Computed values

HSE06 run on zinc-blende lithium fluoride [F-43m, cubic] finished: theoretical smallest direct gap = 10.03 eV [observed: LiF (NaCl structure, Fm-3m): band gap = 13.6 eV]